DFT results

monoclinic La₂TaN₃ (space group C2/c) | r2SCAN | mean Bader charge (La): 1.71 e | mean Bader charge (Ta): 1.77 e | mean Bader charge (N): -1.73 e